Calculated properties

Ag2Zn2Al (20-1) in #15 by DFT (r2SCAN) (remark: on (20−1), nearest to Al, at a higher saddle than the lowest, with the bond at 1.22 Å) => transition-state energy for splitting CO2 in r2SCAN 0.47 eV